Computed values

HSE06 on r2SCAN geometries gives a Ga atom (bonded to 4 O; 3.74 Å from the defect) at an O vacancy (charge 0; the missing O was bonded to 2 In, 1 Ga and 1 Zn; nearest metals In at 1.4 Å, Ga at 1.6 Å, In at 2.5 Å, Zn at 2.6 Å and Ga at 3.7 Å) in a-In–Ga–Zn–O with cation ratio In:Ga:Zn = 1:3:2 (remark: such values missed their lab check; a learned potential made the glass) a C_Q(⁷¹Ga) of -21.1 MHz.
r2SCAN with semicore states predicts that a Ga atom (bonded to 4 O at 1.82 to 1.86 Å) in non-crystalline InGaZnO4 formed by cooling at 270 kelvin per picosecond (defect-free, quenched sample 6) (remark: such values missed their lab check; a learned potential made the glass) has a C_Q(⁷¹Ga) of 13.0 MHz.
HSE06 on r2SCAN geometries predicts that a Ga atom (bonded to 4 O; to 5 O without the defect; 2.64 Å from the defect) at an O vacancy holding two H (charge +2; as one H on metal and a hydroxyl; the missing O was bonded to 2 Ga and 2 Zn; nearest metals Ga at 1.8 Å, Zn at 2.2 Å, Ga at 2.3 Å, Zn at 2.5 Å and Ga at 3.2 Å) in amorphous Ga-Zn-O with Ga:Zn = 5:1 (remark: such values missed their lab check; a learned potential made the glass) has a C_Q(⁷¹Ga) of 24.1 MHz.
r2SCAN meta-GGA predicts that a Ga atom (bonded to 4 O at 1.83 to 1.90 Å) in a-In–Ga–Zn–O with cation ratio In:Ga:Zn = 2:3:1 (defect-free, quenched sample 2) (remark: such values missed their lab check; a learned potential made the glass) has a C_Q(⁷¹Ga) of 10.7 MHz and a η (EFG) of 0.69.
r2SCAN meta-GGA predicts that a Ga atom (bonded to 4 O; 3.26 Å from the defect) at an O vacancy (charge +2; the missing O was bonded to 2 In, 1 Ga and 1 Zn; nearest metals Zn at 2.0 Å, In at 2.2 Å, Ga at 2.3 Å, In at 2.6 Å and Zn at 3.1 Å) in amorphous In-Ga-Zn oxide (In:Ga:Zn = 4:2:3) (remark: such values missed their lab check; a learned potential made the glass) has a C_Q(⁷¹Ga) of 20.5 MHz and a η (EFG) of 0.60.
r2SCAN meta-GGA predicts that a Ga atom (bonded to 4 O; 2.87 Å from the defect) at interstitial H (charge -1; as H on metal; nearest metals Zn at 1.8 Å, In at 1.9 Å, Ga at 2.9 Å, Zn at 3.1 Å and In at 3.1 Å) in a-In–Ga–Zn–O with cation ratio In:Ga:Zn = 3:2:1 (remark: such values missed their lab check; a learned potential made the glass; usually not the lowest form at this charge) has a C_Q(⁷¹Ga) of 28.2 MHz and a η (EFG) of 0.87.
HSE06 on r2SCAN geometries gives a Ga atom (bonded to 5 O; 3.52 Å from the defect) at an O vacancy holding one H (charge -1; as H on metal; the missing O was bonded to 1 In, 1 Ga and 1 Zn; nearest metals Ga at 1.9 Å, Zn at 1.9 Å, In at 2.2 Å, In at 3.5 Å and Ga at 3.5 Å) in amorphous In-Ga-Zn oxide (In:Ga:Zn = 2:1:2) (remark: such values missed their lab check; a learned potential made the glass; it may ionize in a larger cell; metals trap two of the electrons, and in HSE06 such forms are almost never as stable as charge +1) a C_Q(⁷¹Ga) of 11.8 MHz.
r2SCAN meta-GGA gives a Ga atom (bonded to 4 O; 3.56 Å from the defect) at an O vacancy holding one H (charge -1; as H on metal; the missing O was bonded to 3 In and 1 Ga; nearest metals Ga at 1.7 Å, In at 1.8 Å, In at 2.5 Å, Ga at 3.6 Å and Ga at 3.7 Å) in amorphous In-Ga-O with In:Ga = 1:1 (remark: such values missed their lab check; a learned potential made the glass; metals trap two of the electrons, and in HSE06 such forms are almost never as stable as charge +1) a C_Q(⁷¹Ga) of 10.4 MHz and a η (EFG) of 0.75.
LAK on r2SCAN geometries gives a Ga atom (bonded to 4 O; 3.70 Å from the defect) at interstitial H (charge +1; as a hydroxyl; nearest metals Zn at 2.3 Å, Zn at 2.4 Å, Ga at 2.5 Å, In at 2.9 Å and In at 2.9 Å) in a-In–Ga–Zn–O with cation ratio In:Ga:Zn = 2:1:3 (remark: such values missed their lab check; a learned potential made the glass) a C_Q(⁷¹Ga) of 20.3 MHz.
HSE06 on r2SCAN geometries predicts that a Ga atom (bonded to 4 O; 1.94 Å from the defect) at an O vacancy (charge +2; the missing O was bonded to 2 Ga and 1 Zn; nearest metals Ga at 1.7 Å, Zn at 1.9 Å, Ga at 1.9 Å, Zn at 3.3 Å and In at 3.3 Å) in a-In–Ga–Zn–O with cation ratio In:Ga:Zn = 1:1:2 (remark: such values missed their lab check; a learned potential made the glass; the structure isn't a minimum in HSE06; includes a lasting rearrangement of the glass) has a C_Q(⁷¹Ga) of 12.7 MHz.
HSE06 on r2SCAN geometries gives a Ga atom (bonded to 5 O at 1.82 to 2.32 Å) in non-crystalline Ga2O3 (defect-free, quenched sample 4) (remark: such values missed their lab check; a learned potential made the glass) a C_Q(⁷¹Ga) of -25.3 MHz.
LAK on r2SCAN geometries gives a Ga atom (bonded to 4 O at 1.80 to 1.91 Å) in a-In–Ga–Zn–O with cation ratio In:Ga:Zn = 1:2:1 (defect-free, quenched sample 2) (remark: such values missed their lab check; a learned potential made the glass) a C_Q(⁷¹Ga) of 21.0 MHz.
r2SCAN meta-GGA gives a Ga atom (bonded to 4 O at 1.84 to 1.88 Å) in a-In–Ga–Zn–O with cation ratio In:Ga:Zn = 2:2:1 (defect-free, quenched sample 6) (remark: such values missed their lab check; a learned potential made the glass) a C_Q(⁷¹Ga) of 15.6 MHz and a η (EFG) of 0.73.
HSE06 on r2SCAN geometries predicts that a Ga atom (bonded to 4 O; 3.27 Å from the defect) at an O vacancy (charge +2; the missing O was bonded to 3 Ga; nearest metals Ga at 2.2 Å, Ga at 2.2 Å, Ga at 2.8 Å, Ga at 3.3 Å and Zn at 3.4 Å) in amorphous Ga-Zn-O with Ga:Zn = 2:1 (remark: such values missed their lab check; a learned potential made the glass; includes a lasting rearrangement of the glass) has a C_Q(⁷¹Ga) of 19.9 MHz.
HSE06 on r2SCAN geometries gives a Ga atom (bonded to 5 O; 3.14 Å from the defect) at an O vacancy (charge 0; the missing O was bonded to 2 In and 1 Ga; nearest metals In at 1.7 Å, In at 2.3 Å, Ga at 2.4 Å, Ga at 3.1 Å and Zn at 3.5 Å) in a-In–Ga–Zn–O with cation ratio In:Ga:Zn = 3:1:2 (remark: such values missed their lab check; a learned potential made the glass; it may ionize in a larger cell) a C_Q(⁷¹Ga) of -19.7 MHz.
r2SCAN meta-GGA gives a Ga atom (bonded to 4 O; 2.68 Å from the defect) at an O vacancy holding one H (charge +1; as H on metal; the missing O was bonded to 1 In and 2 Ga; nearest metals Zn at 2.0 Å, In at 2.3 Å, Ga at 2.7 Å, Ga at 3.1 Å and Ga at 3.4 Å) in amorphous In-Ga-Zn oxide (In:Ga:Zn = 1:4:1) (remark: such values missed their lab check; a learned potential made the glass; includes a lasting rearrangement of the glass) a C_Q(⁷¹Ga) of 18.9 MHz and a η (EFG) of 0.57.
HSE06 on r2SCAN geometries gives a Ga atom (bonded to 4 O; 3.76 Å from the defect) at interstitial H (charge -1; as H on metal; nearest metals Zn at 1.7 Å, Zn at 1.9 Å, Ga at 2.4 Å, Ga at 3.2 Å and Zn at 3.3 Å) in amorphous Ga-Zn-O with Ga:Zn = 1:1 (remark: such values missed their lab check; a learned potential made the glass; usually not the lowest form at this charge; the sign means little, as η is near 1) a C_Q(⁷¹Ga) of 13.9 MHz.
LAK on r2SCAN geometries gives a Ga atom (bonded to 6 O at 1.90 to 2.27 Å) in a-In–Ga–Zn–O with cation ratio In:Ga:Zn = 2:1:1 (defect-free, quenched sample 3) (remark: such values missed their lab check; a learned potential made the glass) a C_Q(⁷¹Ga) of 10.1 MHz.